r²SCAN run on Au4Ge3P5 (P1) finished: density ρ = 8.17 g/cm3, energy relative to competing phases = 19 meV atom⁻¹, cohesive energy = 3.67 eV/atom, DOS at the Fermi level = 0.16 per eV per atom
r²SCAN run on Gd2H2KS2 (R-3m) finished: ΔHf = -1.51 eV/atom
r²SCAN run on zinc gallium sulfide (Zn2Ga2S5) (C2) finished: mean atomic volume = 20.8 Å^3/atom
r²SCAN run on Al3Gd2N2O10Si2Y (I4_1/a) finished: G-modulus = 114 GPa, Young's modulus (Y) = 286 GPa
r²SCAN run on KTcO3 (Pm-3m) finished: mean atomic volume = 11.7 Å^3/atom
r²SCAN run on TaSi2P2SeS (Pnma), (100) surface, another cut finished: surface energy = 0.04 J/m^2
r²SCAN run on As3GeN4Sr12 (P2_1/m) finished: ΔHf = -0.98 eV/atom
the study of a defect (r2SCAN, against HSE06's band edges) run on AgInS4Si (I-4), aluminum-on-silicon substitution finished: ΔHf of the defect at EF = E_VBM + Eg/2 in its most favorable growth limit = 0.31 eV
r2SCAN+rVV10 run on F16TeW3 (P-1), no spin finished: ΔHf = -2.69 eV/atom
HSE06 run on AlVO3 (R-3) finished: mean atomic volume = 9.3 Å^3/atom
r²SCAN run on bixbyite neodymia, neutral vacancy on the oxygen sublattice (remark: 4f moments left out) finished: total magnetic moment difference (cell with one vacancy minus perfect cell) = 0.00 μB
r²SCAN run on Zr-W-Re compound Zr2W3Re (R-3m) finished: density ρ = 13.98 g/cm3, energy relative to competing phases = -20 meV atom⁻¹, cohesive energy = 7.37 eV/atom, DOS at the Fermi level = 0.40 per eV per atom